First-principles data

## InAl5PAs5 (space group Pmm2)
PET-OMAD-S (machine-learned potential) results
volume: 23.3 Å³/atom

## MoVSi2 (space group P2/m)
r2SCAN results
volume: 13.5 Å³/atom